gaseous MoCl(CO)3 (name: tricarbonylchloromolybdenum) was studied in B2GP-PLYP-D3(BJ)//ωB97X-D3(BJ) (remark: not checked against measurements), where its vertical ionization energy equals 8.89 eV, its adiabatic ionization energy equals 8.51 eV, its vertical electron affinity equals 3.27 eV, its adiabatic electron affinity equals 3.69 eV and its anion vertical detachment energy equals 4.01 eV.